DFT results

formula & space group & case & functional & remark & formation energy [eV] \\
\hline
CaTi4O8 & R-3m, No. 166 & neutral O vacancy (V_O) (site 1 of 2), 26-atom cell, from the pure elements & HSE06 & doubtful: it includes the strain energy of another functional's geometry & 6.02 \\